Relaxed structures from a DFT study of the aqueous cleavage of the Si-Si bond of Si(OH)-Si at a corner of a ten-atom cage cut from silicon and capped with H, as on a (111) face (a cluster model of silicon) by water (helped by H3PO4); 3 further explicit waters

They can include metastable forms and fragments. Learned potentials proposed many of the starting structures.

The reactants' complex (27 H, 9 O, 1 P and 10 Si atoms, singlet), relaxed in B3LYP-D4 in a continuum of water:
47
pbc="F F F"
O 0.591 -1.316 -1.737
Si 0.161 0.248 -1.317
Si -2.052 0.378 -0.532
Si -2.613 2.617 -0.1
Si -1.161 3.465 1.538
Si 1.053 3.369 0.766
Si 1.247 4.641 -1.196
Si -0.188 3.776 -2.839
Si -2.402 3.881 -2.066
Si 0.379 1.538 -3.267
Si 1.599 1.126 0.328
O -0.91 -5.406 2.798
O 1.297 -5.081 1.503
P 1.438 -3.682 0.816
O 2.773 -3.85 0.029
O 1.727 -2.599 1.917
O 0.251 -3.312 -0.024
O -0.374 -1.506 2.961
O -1.982 -3.226 1.556
O 3.241 -2.023 -1.713
H 0.4 -2.049 -1.086
H -2.198 -0.409 0.722
H -2.985 -0.195 -1.543
H -4.02 2.687 0.393
H -1.527 4.873 1.858
H -1.293 2.662 2.787
H 1.97 3.911 1.81
H 2.654 4.607 -1.686
H 0.894 6.06 -0.915
H -0.054 4.569 -4.096
H -3.326 3.352 -3.108
H -2.776 5.298 -1.799
H -0.507 0.988 -4.332
H 1.783 1.459 -3.759
H 3.012 1.023 -0.136
H 1.48 0.351 1.592
H -0.811 -5.224 3.746
H -1.449 -4.657 2.44
H 0.439 -5.225 2.045
H 2.998 -3.109 -0.646
H 0.909 -2.142 2.323
H -0.468 -0.588 2.664
H -1.105 -2 2.516
H -1.319 -3.241 0.824
H -2.849 -3.086 1.147
H 3.749 -1.283 -1.346
H 2.325 -1.672 -1.837

The products' complex (27 H, 9 O, 1 P and 10 Si atoms, singlet), relaxed in B3LYP-D4 in a continuum of water:
47
pbc="F F F"
O 1.402 -1.724 1.95
Si 1.669 -0.46 0.874
Si 1.616 1.641 1.934
Si 1.341 3.181 0.186
Si 3.164 3.057 -1.286
Si 3.411 0.883 -2.134
Si 1.515 0.243 -3.373
Si -0.463 1.433 -2.925
Si -0.668 2.627 -0.91
Si -2.293 -0.023 -3.113
Si 3.635 -0.669 -0.391
O -0.193 -3.04 -1.36
O -1.002 -2.746 2.461
P -2.127 -2.308 1.443
O -2.172 -3.342 0.271
O -3.47 -2.573 2.177
O -1.914 -0.898 0.98
O -3.992 -0.894 4.025
O -2.525 1.04 2.831
O 0.428 -0.576 -0.215
H 1.979 -1.809 2.727
H 0.486 1.745 2.9
H 2.889 1.868 2.673
H 1.237 4.568 0.725
H 2.95 4.001 -2.419
H 4.411 3.468 -0.581
H 4.61 0.834 -3.021
H 1.285 -1.214 -3.188
H 1.811 0.45 -4.82
H -0.585 2.446 -4.016
H -1.39 3.89 -1.237
H -1.534 1.87 0.03
H -2.271 -1.026 -2.021
H -2.264 -0.746 -4.414
H 3.777 -2.046 -0.942
H 4.813 -0.374 0.47
H 0.526 -3.667 -1.188
H 0.154 -2.163 -1.077
H -0.092 -2.367 2.283
H -1.393 -3.267 -0.391
H -3.69 -1.925 2.953
H -3.451 -0.115 3.723
H -3.616 -1.159 4.879
H -2.23 0.42 2.122
H -1.708 1.322 3.27
H -3.574 0.73 -3.029
H -0.493 -0.583 0.167

An intermediate (27 H, 9 O, 1 P and 10 Si atoms, singlet), relaxed in B3LYP-D4 in a continuum of water:
47
pbc="F F F"
O -0.992 -0.94 1.214
Si -0.408 0.388 0.012
Si 1.614 -0.745 -0.424
Si 1.863 -1.372 -2.677
Si -0.16 -2.233 -3.496
Si -1.809 -0.566 -3.536
Si -1.057 1.285 -4.76
Si 0.828 2.126 -3.653
Si 2.5 0.508 -3.923
Si 0.348 2.386 -1.362
Si -2.319 0.129 -1.347
O 3.637 -1.943 4.484
O 1.248 0.754 3.426
P 0.474 -0.285 4.339
O 0.104 -1.498 3.427
O 1.515 -0.787 5.377
O -0.701 0.334 5.026
O -3.417 -0.702 2.389
O -0.456 1.422 1.424
O -2.302 1.371 3.302
H -1.031 -1.797 0.761
H 2.754 0.154 -0.075
H 1.786 -1.975 0.405
H 2.914 -2.43 -2.772
H -0.61 -3.362 -2.632
H 0.04 -2.779 -4.869
H -3.047 -1.125 -4.16
H -2.144 2.304 -4.817
H -0.732 0.899 -6.163
H 1.26 3.404 -4.299
H 2.681 0.154 -5.36
H 3.812 1.004 -3.417
H 1.591 3.014 -0.794
H -0.649 3.511 -1.316
H -3.315 -0.839 -0.796
H -3.027 1.44 -1.443
H 4.294 -1.289 4.195
H 3.439 -2.463 3.687
H 0.693 1.075 2.661
H -0.342 -1.262 2.509
H 2.353 -1.243 5.009
H -4.117 -0.554 1.734
H -2.59 -0.885 1.866
H -0.262 2.355 1.245
H -1.729 1.001 4.069
H -1.642 1.48 2.543
H -2.891 0.575 2.988

An intermediate (27 H, 9 O, 1 P and 10 Si atoms, singlet), relaxed in B3LYP-D4 in a continuum of water:
47
pbc="F F F"
O -2.394 0.514 -0.42
Si -0.707 0.947 -0.398
Si 0.131 -1.225 -0.649
Si 1.223 -1.585 -2.705
Si 0.242 -0.321 -4.417
Si 0.57 1.961 -4
Si 2.86 2.413 -3.762
Si 3.648 1.206 -1.917
Si 3.499 -1.048 -2.534
Si 2.111 1.561 -0.167
Si -0.628 2.582 -2.073
O -2.454 -3.04 6.146
O -0.819 -1.359 2.83
P -2.102 -0.735 3.437
O -3.296 -1.534 2.901
O -2.129 -0.797 4.982
O -2.173 0.772 3.105
O -0.801 1.62 1.183
O 1.437 -0.229 3.162
O -3.646 -1.629 0.471
H -3.206 -2.407 0.093
H -0.946 -2.261 -0.562
H 1.094 -1.543 0.439
H 1.074 -3.035 -3.039
H -1.217 -0.618 -4.503
H 0.846 -0.693 -5.728
H 0.02 2.746 -5.146
H 3.034 3.881 -3.556
H 3.575 2.064 -5.024
H 5.085 1.558 -1.681
H 4.121 -1.928 -1.502
H 4.192 -1.335 -3.824
H 2.414 2.988 0.242
H 2.786 0.818 0.978
H -2.007 2.952 -2.53
H -0.037 3.836 -1.523
H -3.44 -1.598 1.824
H -3.34 -3.405 5.984
H 0.081 -0.87 2.96
H -3.028 1.244 -0.336
H -2.264 -1.718 5.426
H -1.622 1.115 2.289
H 0.004 2.025 1.536
H 1.831 0.123 2.34
H 1.376 0.536 3.758
H -1.841 -3.713 5.808
H -3.154 -0.834 0.099

An intermediate (27 H, 9 O, 1 P and 10 Si atoms, singlet), relaxed in B3LYP-D4 in a continuum of water:
47
pbc="F F F"
O 1.471 0.141 2.91
Si 1.056 0.613 1.353
Si 1.762 2.853 1.056
Si 2.452 3.461 -1.104
Si 3.956 1.823 -1.845
Si 2.783 -0.175 -2.196
Si 1.151 0.19 -3.842
Si -0.441 1.81 -3.252
Si 0.727 3.762 -2.67
Si -1.803 1.062 -1.477
Si 1.911 -0.989 -0.171
O -2.244 -2.513 -0.864
O -1.27 -2.874 3.94
P -2.01 -2.468 2.662
O -1.139 -2.896 1.447
O -3.367 -3.199 2.683
O -2.276 -0.942 2.602
O 0.299 -1.24 4.914
O -4.569 -3.199 0.47
O -0.604 0.549 1.43
H 2.409 0.177 3.155
H 0.678 3.751 1.548
H 2.938 3.049 1.955
H 3.179 4.759 -0.961
H 4.598 2.253 -3.12
H 5.039 1.63 -0.839
H 3.734 -1.215 -2.694
H 0.477 -1.11 -4.13
H 1.88 0.573 -5.088
H -1.128 2.155 -4.543
H 1.367 4.384 -3.868
H -0.213 4.785 -2.123
H -2.387 -0.147 -2.207
H -2.974 2.004 -1.687
H 0.869 -2.013 -0.45
H 3.028 -1.68 0.541
H -2.215 -1.602 -1.225
H -1.925 -3.088 -1.579
H -5.24 -2.501 0.401
H -1.523 -2.723 0.519
H -3.914 -3.19 1.787
H -0.17 -0.608 5.483
H -0.592 -2.158 4.373
H -3.843 -2.933 -0.144
H 0.688 -0.703 4.175
H -1.049 0.733 0.511
H -1.554 -0.348 2.162
